First-principles data

r²SCAN run on NaMg4V3O12 (space group I-42d, #122) finished: static dielectric constant ε_0 = 9
r²SCAN run on Cs2PbSi (space group I41cd, #110) finished: modulus of rigidity (G) = 6 GPa, Young's modulus = 16 GPa
GW (G0W0@r²SCAN) run on RbInTe2 (space group I4/mcm, #140) finished: computed bandgap = 2.3 eV
an optimally tuned hybrid run on 2H-SiC (space group P63mc) finished: computed bandgap = 3.5 eV; vs measured: band gap 3.3 eV (2H, indirect)
PBEsol+DMFT at 600 K, paramagnetic run on BaCo(SO4)2 (space group R-3, #148), double counting: following, kelvin: 600 finished: paramagnetic DMFT band gap = 5.7 eV, largest long-lived local moment along one axis in paramagnetic DMFT = 2.90 Bohr magnetons, max. local √⟨m_z²⟩ (DMFT) = 2.91 Bohr magnetons
r²SCAN+U, of the electrons alone, at long wavelengths run on VO2F (space group Cmc21, #36) finished: birefringence Δn = 0.770, refr. index = 2.046
HSE run on Ag2CdGeTe4 (space group I-42m, #121) finished: computed minimum direct band gap = 0.52 eV
r²SCAN+U run on Ag2NiPdO4 (space group P2/m, #10) finished: formation energy from the elements = -0.7 eV/atom
r²SCAN+rVV10 run on DyHS (space group P-6m2, #187) finished: crystallographic density D_x = 7.29 g/cm3, ΔE vs. competing phases = -103 meV per atom
HSE06+D3 run on CuTa2HS4 (space group Pmma, #51) finished: mean atomic volume = 14 Å^3/atom
rev-vdW-DF2 run on BiTeI (space group Pmmn, #59) finished: computed bandgap = 0.4 eV; vs measured: BiTeI (P3m1): optical gap 0.39 eV (295 K, absorption)
r²SCAN run on SrPd2Al2 (space group I4/mmm) finished: spectral bandwidth of optical hyperbolicity = 0.00 eV, C* value in CIELAB colour space = 16, color coordinate L* = 89, a* = -4, b* component in CIE L*a*b* color space = 16, minimum plasma energy over polarizations = 5.48 eV
GGA-PBEsol run on Hf3TiN4 (space group Pm-3m, #221), (310) surface finished: surface formation energy = 2.2 J/m2
r²SCAN run on YSb2O4Cl (space group P4212, #90) finished: computed bandgap = 3.1 eV
r²SCAN+rVV10 run on LaSbSe (space group P4/nmm), (001) surface finished: work function Φ = 4.8 eV
r²SCAN run on Sc6Si10O29 (space group P-1, #2) finished: modulus of rigidity (G) = 67 GPa, Young's modulus = 170 GPa